Calculated properties

According to r²SCAN ΔSCF on r²SCAN+rVV10 geometries, a surface O atom (bonded to 2 H and Zn; donating an H bond to F, donating an H bond to O; 0.6 Å above the adsorbate-free surface's top heavy atom) beside reacted ClF3 (split into ClF2 (on O and Zn) and F (on Zn)) on hydroxylated wurtzite ZnO(0001), with 5.6 bridging OH per nm² (coverage 0.92 per nm²) (remark: its lab check passed, but had no case like this; the slab has an unscreened polarization field; other products may be lower) has a final-state relaxation term in BE(O 1s) − BE(substrate O 1s) of 1.92 eV.